Simulation summary

rev-vdW-DF2//r2SCAN+rVV10 run on bare Mo(110), reaction ZnEt2 → ZnEt* + Et* (ZnEt2 = diethylzinc) at a full inhibitor layer of (dimethylamino)trimethylsilane (bound by SiMe3(NMe2) → SiC5H14N* + ½ H2; 2.0 per nm²), 1.54 nm² cell (remark: not checked against measurements; the inhibitors move aside, over an unknown barrier) finished: reaction energy to the adsorbed products, relative to the separated reactants = -1.52 eV
rev-vdW-DF2//r2SCAN+rVV10 run on clean Ru(0001), reaction RuO4 → RuO3* + O* at a full inhibitor layer of butyl(dimethylamino)dimethylsilane (bound by SiMe2(nBu)(NMe2) → SiC8H20N* + ½ H2; 1.9 per nm²), surface cell area 1.57 nm² (remark: not checked against measurements; the inhibitors move aside, over an unknown barrier) finished: reaction energy to the adsorbed products, relative to the separated reactants = -4.21 eV
r2SCAN+rVV10 run on Si36O75H6 model of amorphous SiO2 with a 1:6 OH-to-Si ratio, reaction Si-O + H2O → Si-OH + H-O of one molecule with one Si-O bond, lowest value found among bonds of this type (remark: this method missed its lab check on reaction energies; the glass is a bond-switching model) finished: E(product) − E(empty glass) − E(free molecule) = -0.86 eV
rev-vdW-DF2 run on CCH2CHC(ads) → CCHCHC(ads) + H(ads) on the Ir(211) surface (remark: not checked against measurements) finished: surface reaction energy ΔE, each adsorbate in its own cell = -0.28 eV
optB88-vdW//rev-vdW-DF2 run on bond scission of adsorbed SiBrCH3 that gives CH3* and SiBr* on Si-terminated C54-type TiSi2(111) (remark: not checked against measurements) finished: surface reaction energy ΔE, each adsorbate in its own cell = 0.51 eV
r2SCAN+rVV10//rev-vdW-DF2 run on the reaction CH2N* → HCN* + H* on Al-terminated Al3Ta(110) (remark: not checked against measurements) finished: surface reaction energy ΔE, each adsorbate in its own cell = 1.08 eV
optB88-vdW//rev-vdW-DF2 run on H loss from H2O* to give OH* and H* on the Si-terminated (112) facet of tetragonal-phase MoSi2 already carrying 7.3 O adatoms per nm², supercell area of 1.24 nm² (remark: not checked against measurements; the surface itself rearranges; the layer rearranges into a lower form than its reference; the layer has a lower arrangement that the search missed; may include a further rebuilding of the surface) finished: surface reaction energy ΔE, each adsorbate in its own cell = -1.25 eV
rev-vdW-DF2 run on surface dissociation step CCN* + * → C2* + N* on Al/Ir-terminated IrAl(110) (remark: not checked against measurements) finished: surface reaction energy ΔE, each adsorbate in its own cell = -0.16 eV
ωB97M-V//r2SCAN+rVV10 run on methylated a-SiO2 slab modeling SiOCH, bearing 2.8 Si-CH3 groups and 1.4 OH groups per nm², reaction Ru(chd)(CO)3 → Ru(chd)(CO)2* + CO (Ru(chd)(CO)3 = tricarbonyl(1,3-cyclohexadiene)ruthenium), surface cell area 1.45 nm² (remark: not checked against measurements; one patch of a glass that a learned potential made; the slab may have a lower form) finished: reaction energy to the adsorbed products, relative to the separated reactants = 0.36 eV, reaction energy between isolated reactants and isolated products = 0.68 eV, energy of desorption of the volatile product = 0.32 eV
optB88-vdW//rev-vdW-DF2 run on the reaction cyclo[CH2CH2CH2CHCH]* → cyclo[CH2CH2CHCHCH]* + H* on Rh(111) (remark: not checked against measurements) finished: surface reaction energy ΔE, each adsorbate in its own cell = -0.15 eV
r2SCAN+rVV10//rev-vdW-DF2 run on the reaction NH3* + Cl* → NH2* + HCl* on Mo/N-terminated β-Mo2N(001) (remark: not checked against measurements; the program warned about an electronic state) finished: surface reaction energy ΔE, each adsorbate in its own cell = 1.84 eV
r2SCAN+rVV10//rev-vdW-DF2 run on the reaction CH3CH2OH* + N(CH3)2* → HN(CH3)2* + CH3CH2O* on W(110) (remark: not checked against measurements) finished: surface reaction energy ΔE, each adsorbate in its own cell = -0.85 eV